Computed values

Calculations on dissociative electron attachment to gas-phase Ni(O₂CH) giving O₂CH⁻ and Ni with PBE0-D3(BJ)//ωB97X-D3(BJ) (remark: not checked against measurements) yield a thermochemical threshold energy at 0 K of 0.52 eV.
With scalar-relativistic MP2, we obtain for a pair of neutral Sr and Nb atoms in vacuum (lowest state identified, atoms colliding head-on, vs. initial relative kinetic energy) (remark: not checked against measurements) a distance of closest approach (at 3 eV) of 1.957 Å, a distance of closest approach (at 10 eV) of 1.696 Å, a distance of closest approach (at 30 eV) of 1.451 Å, a distance of closest approach (at 100 eV) of 1.165 Å, a distance of closest approach (at 300 eV) of 0.910 Å and a distance of closest approach (at 1000 eV) of 0.648 Å.